First-principles data

Ca migration by the vacancy mechanism in RuSi (Pm-3m) (on Si's site, paired with a vacancy of Si) was studied in DFT (r2SCAN), where its Bader charge on Ca at the saddle point equals 1.14 e, its Ca magnetic moment at the saddle point equals 0 μB, its transition-state relaxation volume equals 7.7 Å^3 and its shortest Ca-Ru interatomic distance at the saddle point equals 2.44 Å. Ca_{Ti} in TiSi₂ (Fddd, #70) was studied in DFT (r2SCAN), where its Bader charge on Ca equals 1.14 e, its local magnetic moment on Ca equals 0 μB, its Ω_rel equals 15.6 Å^3, its shortest Ca-Si interatomic distance equals 2.68 Å and its shortest Ca-Ti interatomic distance equals 3.22 Å. Within DFT (r2SCAN), calcium diffusing by the vacancy mechanism in Nb (Im-3m, #229) (substituting for Nb, as a complex with a vacant Nb site) is found to have a Bader charge on Ca at the saddle point of 1.12 e, a Ca magnetic moment at the saddle point of 0 μB, a transition-state relaxation volume of 1.6 Å^3 and a shortest Ca-Nb interatomic distance at the saddle point of 2.96 Å. an extra Ca atom in amorphous TiO2 (charge +2, mean over cells' lowest sites) was studied in DFT (r2SCAN) (remark: a learned potential made the glass), where its Bader charge on the Ca atom equals 1.63 e and its total magnetic moment equals 0.0 μB.